DFT results

formula  space group  method  average distance d_avg from P to the 6 nearest atoms [angstrom]  average distance d_avg from As to the 6 nearest atoms [angstrom]
As5Mo2PTa2W2  Cm, No. 8  DFT (LDA)  2.485  2.546